Computed values

At the HSE06 ΔSCF on r2SCAN+rVV10 geometries level, a Xe atom (no bond to the surface) of reacted XeF2 (split into Xe (with no bond to the surface) and 2 × F (on Hf)) on monoclinic HfO2(001) after amination, with bridge-bonded NH2 at 3.8 nm⁻² and bridge-bonded OH at 3.8 nm⁻² (adsorption density 0.95 nm⁻²) (remark: not checked against measurements; the surface is metastable, as it has a lower form; other products may be lower) shows a XPS chemical shift of Xe 3d5/2 vs. Xe bonded to 2 F in XeF2(g) of -4.89 eV.